Simulation summary

[r2SCAN on HSE06 geometries] 4H-SiC (space group P63mc), Be on Si's site next to interstitial H, 4H polytype, charge 0, spin 1/2, on the quasi-cubic site of Si, about C1 symmetry, nucleus: Be with 1 H at 1.65 Å and 3 C at 1.74 to 1.93 Å, part of the defect, 1.93 Å from the atom with the most spin: ⁹Be isotropic hyperfine interaction constant a = 4.04 MHz, dipolar hyperfine coupling constant T of ⁹Be (A∥ = a_iso + 2T) = -1.23 MHz, ⁹Be nuclear quadrupolar coupling constant CQ = 1.96 MHz, N↑ − N↓ in the atom's Voronoi cell = 0.036 electrons
[r2SCAN on HSE06 geometries] cubic diamond (C), substitutional As atom adjacent to a substitutional Be atom, charge 0, spin 1/2, about C3v symmetry, nucleus: Be with 3 C at 1.62 Å and 1 As at 1.89 Å, part of the defect, 1.89 Å from the atom with the most spin: ⁹Be isotropic hyperfine interaction constant a = -48.1 MHz, dipolar hyperfine coupling constant T of ⁹Be (A∥ = a_iso + 2T) = -1.18 MHz, ⁹Be nuclear quadrupolar coupling constant CQ = 2.11 MHz, N↑ − N↓ in the atom's Voronoi cell = 0.115 electrons